DFT results

## TiN(100) (clean surface), surface Ti atom (bonded to 5 N, and to F of the adsorbate; 0.1 Å above the adsorbate-free surface's top heavy atom) beside reacted HF (split into F (on Ti) and H (on Ti)), adsorption density 0.86 nm⁻²
r2SCAN ΔSCF on r2SCAN+rVV10 geometries results
remark: its lab check passed, but had no case like this; its calibration, in a metal, may not carry over; other products may be lower
Ti 2p3/2 core-electron binding energy (CEBE) from E$_{F}$ on a scale anchored to one measured line: 455.66 eV